Within BEEF-vdW, La3Rh4Si4 in Immm, #71 is found to have a formation enthalpy of -1.01 eV atom⁻¹.
BaSrZrTaO6 in P4/nmm, #129 was studied in LDA (remark: doubtful: it includes the strain energy of another functional's geometry), where its formation enthalpy equals -3.68 eV atom⁻¹.
Within mBEEF, chalcopyrite cadmium germanium arsenide in I-42d, #122 is found to have a formation enthalpy of -0.15 eV atom⁻¹. Experimentally, CdGeAs2 (I-42d) has a formation enthalpy of -64.8 kJ/mol.
Within r²SCAN-L, TlAu2Sb in P4/mmm, #123 is found to have a formation enthalpy of -0.01 eV atom⁻¹.
BaSrIn2P2 in P-3m1, #164 was studied in LDA, where its formation enthalpy equals -0.72 eV atom⁻¹.
FeCo4Zn2Sn in P4/mmm, #123 was studied in HSE06 (remark: doubtful: it includes the strain energy of another functional's geometry), where its formation enthalpy equals 0.04 eV atom⁻¹.
Hf2TiGe2 in P4/mbm, #127 was studied in r²SCAN, where its formation enthalpy equals -0.75 eV atom⁻¹.
Within r²SCAN, Ti5SnGa2O2 in Amm2, #38 is found to have a formation enthalpy of -1.23 eV atom⁻¹.
Within TM, BeHgGe2P4 in I-4 is found to have a formation enthalpy of -0.06 eV atom⁻¹.
Within WC, Ti10Zn8AlGa in I4/mmm, #139 (remark: doubtful: it includes the strain energy of another functional's geometry) is found to have a formation enthalpy of -0.32 eV atom⁻¹.
TiNb6Pb in Amm2, #38 was studied in HSE06 (remark: doubtful: it includes the strain energy of another functional's geometry), where its formation enthalpy equals 0.00 eV atom⁻¹.
CsKTeSe in P3m1 was studied in MS1, where its formation enthalpy equals -1.02 eV atom⁻¹.
MgBeZn4Se6 in P3m1, #156 was studied in SCAN+rVV10 (remark: doubtful: it includes the strain energy of another functional's geometry), where its formation enthalpy equals -0.87 eV atom⁻¹.
Within HSE06, TaW2Al in Fm-3m, #225 (remark: doubtful: it includes the strain energy of another functional's geometry) is found to have a formation enthalpy of 0.17 eV atom⁻¹.
Within r²SCAN, Ru3Sn4 in R-3m is found to have a formation enthalpy of -0.06 eV atom⁻¹.
Within MS-PBEl, La2PdZnSb2O2 in P-4m2, #115 (remark: doubtful: it includes the strain energy of another functional's geometry) is found to have a formation enthalpy of -1.82 eV atom⁻¹.
Cs2LuScSe4 in R-3m, #166 was studied in vdW-DF-cx (remark: doubtful: it includes the strain energy of another functional's geometry), where its formation enthalpy equals -1.83 eV atom⁻¹.
InAl3P3As in P3m1, #156 was studied in MACE-MPA-0 (machine-learned potential), where its formation enthalpy equals -0.47 eV atom⁻¹.
Sn3Zn3SeTe5 in P2/m, #10 was studied in r²SCAN, where its formation enthalpy equals -0.24 eV atom⁻¹.
Sc5RhZn4 in P4/mmm was studied in TM (remark: doubtful: it includes the strain energy of another functional's geometry), where its formation enthalpy equals -0.47 eV atom⁻¹.
Within r²SCAN+D3(BJ), CsInSnF6 in P312, #149 (remark: doubtful: it includes the strain energy of another functional's geometry) is found to have a formation enthalpy of -2.65 eV atom⁻¹.
Y2ZrO3 in P-3m1 was studied in LAK (remark: doubtful: it includes the strain energy of another functional's geometry), where its formation enthalpy equals -2.75 eV atom⁻¹.
Within LDA, InGa4P2As3 in Imm2, #44 (remark: doubtful: it includes the strain energy of another functional's geometry) is found to have a formation enthalpy of -0.31 eV atom⁻¹.
LaSbS in P4/nmm, #129 was studied in HSE06 (remark: doubtful: it includes the strain energy of another functional's geometry), where its formation enthalpy equals -1.78 eV atom⁻¹.